Computed values

HF in Fm-3m (at 1.5 GPa) was studied in DFT (LDA), where its median energy of the optical transitions equals 7.819 eV. SiGe in P4̄m2 (+1.5% (100) biaxial strain) was studied in SCAN, where its median energy of the optical transitions equals 3.872 eV, its energy relative to the unstrained cell equals 5.914 meV/atom and its mean in-plane stress, positive in tension equals 3.027 GPa.